## ZrSe2 (R-3m)
WC results
calculated bandgap: 0.23 eV
expt.: ZrSe2 (1T, P-3m1): band gap = 1.1 eV

## awaruite (Ni₃Fe)
LDA (VWN) results
calculated bandgap: 0.00 eV